- Cu4BaO4 (P4/nbm): r2SCAN+U mean Bader basin volume (Ba) 23.1 Å³, mean Bader basin volume (Cu) 13.5 Å³, mean Bader basin volume (O) 13.7 Å³
- Rh2FeV3 (Cmmm): DFT-r2SCAN mean Bader basin volume (V) 10.2 Å³, mean Bader basin volume (Fe) 14.1 Å³, mean Bader basin volume (Rh) 17.8 Å³
- YInB2O6 (R-3): DFT-r2SCAN mean Bader basin volume (Y) 12.5 Å³, mean Bader basin volume (In) 11.4 Å³, mean Bader basin volume (B) 1.6 Å³, mean Bader basin volume (O) 14.1 Å³
- KRb2SbF6 (R3): DFT-r2SCAN mean Bader basin volume (Rb) 27.2 Å³, mean Bader basin volume (K) 20.2 Å³, mean Bader basin volume (Sb) 17.6 Å³, mean Bader basin volume (F) 17.3 Å³
- AcFrF4 (P4/mmm): DFT-r2SCAN mean Bader basin volume (Fr) 38.6 Å³, mean Bader basin volume (Ac) 21.8 Å³, mean Bader basin volume (F) 16.4 Å³
- PuAcK2O6 (P2_1/c): r2SCAN+U mean Bader basin volume (K) 19.2 Å³, mean Bader basin volume (Ac) 22.0 Å³, mean Bader basin volume (Pu) 13.0 Å³, mean Bader basin volume (O) 16.3 Å³
- ZnTiF6·6H2O (R-3): r2SCAN+rVV10 mean Bader basin volume (Zn) 8.6 Å³, mean Bader basin volume (Ti) 6.4 Å³, mean Bader basin volume (O) 18.2 Å³, mean Bader basin volume (H) 1.9 Å³, mean Bader basin volume (F) 15.9 Å³
- Hf4C2Bi (R-3m): DFT-r2SCAN mean Bader basin volume (Hf) 16.0 Å³, mean Bader basin volume (C) 14.6 Å³, mean Bader basin volume (Bi) 29.1 Å³
- MnCu6Ga (P-6m2): DFT-r2SCAN mean Bader basin volume (Mn) 11.2 Å³, mean Bader basin volume (Cu) 12.3 Å³, mean Bader basin volume (Ga) 12.8 Å³
- Hf4Ga3 (P6/mmm): DFT-r2SCAN mean Bader basin volume (Hf) 18.0 Å³, mean Bader basin volume (Ga) 19.0 Å³
- ZnSc2O4 (Fd-3m): DFT-r2SCAN mean Bader basin volume (Zn) 11.4 Å³, mean Bader basin volume (Sc) 8.2 Å³, mean Bader basin volume (O) 13.8 Å³
- ordered Ba0.5Ca1.5Ga (Cmmm): DFT-r2SCAN mean Bader basin volume (Ba) 44.4 Å³, mean Bader basin volume (Ca) 20.8 Å³, mean Bader basin volume (Ga) 56.2 Å³
- InZnZrSc (Pmmm): DFT-r2SCAN mean Bader basin volume (Sc) 12.6 Å³, mean Bader basin volume (Zr) 19.0 Å³, mean Bader basin volume (Zn) 22.1 Å³, mean Bader basin volume (In) 27.6 Å³
- Nb2CrO6 (C2/m): r2SCAN+U mean Bader basin volume (Cr) 10.6 Å³, mean Bader basin volume (Nb) 9.5 Å³, mean Bader basin volume (O) 13.8 Å³
- V4AlC2P (P-6m2): DFT-r2SCAN mean Bader basin volume (V) 9.3 Å³, mean Bader basin volume (Al) 17.3 Å³, mean Bader basin volume (C) 10.8 Å³, mean Bader basin volume (P) 15.8 Å³
- Pd2Rh2La3Ge4 (Immm): DFT-r2SCAN mean Bader basin volume (La) 21.7 Å³, mean Bader basin volume (Rh) 19.2 Å³, mean Bader basin volume (Pd) 23.4 Å³, mean Bader basin volume (Ge) 19.8 Å³
- CuRhY (P-6m2): DFT-r2SCAN mean Bader basin volume (Y) 15.0 Å³, mean Bader basin volume (Rh) 23.9 Å³, mean Bader basin volume (Cu) 16.9 Å³
- OsCa3N3 (P6_3/m): DFT-r2SCAN mean Bader basin volume (Ca) 13.7 Å³, mean Bader basin volume (Os) 21.8 Å³, mean Bader basin volume (N) 17.4 Å³
- C5H5Br3GaN (P2_1/c): r2SCAN+rVV10 mean Bader basin volume (N) 13.1 Å³, mean Bader basin volume (H) 6.3 Å³, mean Bader basin volume (Ga) 11.8 Å³, mean Bader basin volume (C) 11.2 Å³, mean Bader basin volume (Br) 40.7 Å³
- AcAgOSe (P4/nmm): DFT-r2SCAN mean Bader basin volume (Ag) 19.8 Å³, mean Bader basin volume (Ac) 23.0 Å³, mean Bader basin volume (O) 14.2 Å³, mean Bader basin volume (Se) 28.6 Å³
- CuCr2O7·2H2O (P21/c): r2SCAN+U+rVV10 mean Bader basin volume (Cu) 9.0 Å³, mean Bader basin volume (Cr) 7.2 Å³, mean Bader basin volume (O) 15.5 Å³, mean Bader basin volume (H) 1.7 Å³
- Cd[B(OH)4]2·2H2O (P2/c): r2SCAN+rVV10 mean Bader basin volume (Cd) 14.1 Å³, mean Bader basin volume (H) 1.8 Å³, mean Bader basin volume (B) 1.2 Å³, mean Bader basin volume (O) 15.2 Å³
- Ni4Fe5 (I4/mmm): DFT-r2SCAN mean Bader basin volume (Fe) 11.1 Å³, mean Bader basin volume (Ni) 11.6 Å³
- PbTl4Te3 (I4/mcm): r2SCAN+rVV10 mean Bader basin volume (Tl) 28.9 Å³, mean Bader basin volume (Pb) 27.1 Å³, mean Bader basin volume (Te) 38.6 Å³
- RuFeNa2O6 (P2_1/c): r2SCAN+U mean Bader basin volume (Na) 7.6 Å³, mean Bader basin volume (Fe) 7.4 Å³, mean Bader basin volume (Ru) 8.8 Å³, mean Bader basin volume (O) 12.6 Å³
- Rh5Cr2Ge (Pbam): DFT-r2SCAN mean Bader basin volume (Cr) 9.7 Å³, mean Bader basin volume (Rh) 15.5 Å³, mean Bader basin volume (Ge) 12.5 Å³
- Ba9Ge3N2 (P-3m1): DFT-r2SCAN mean Bader basin volume (Ba) 31.1 Å³, mean Bader basin volume (Ge) 54.1 Å³, mean Bader basin volume (N) 17.1 Å³
- Ir2RuMn (P4/mmm): DFT-r2SCAN mean Bader basin volume (Mn) 9.2 Å³, mean Bader basin volume (Ru) 13.6 Å³, mean Bader basin volume (Ir) 16.1 Å³
- CsCl-type AuHo: DFT-r2SCAN mean Bader basin volume (Ho) 16.2 Å³, mean Bader basin volume (Au) 28.6 Å³
- Bi2ZnPd7As2 (C2/m): DFT-r2SCAN mean Bader basin volume (Pd) 17.8 Å³, mean Bader basin volume (Zn) 11.7 Å³, mean Bader basin volume (Bi) 25.4 Å³, mean Bader basin volume (As) 19.1 Å³
- SnPdNb6 (Cmmm): DFT-r2SCAN mean Bader basin volume (Nb) 16.9 Å³, mean Bader basin volume (Pd) 20.0 Å³, mean Bader basin volume (Sn) 21.9 Å³
- Hf3Co2 (C2/m): DFT-r2SCAN mean Bader basin volume (Hf) 16.5 Å³, mean Bader basin volume (Co) 18.3 Å³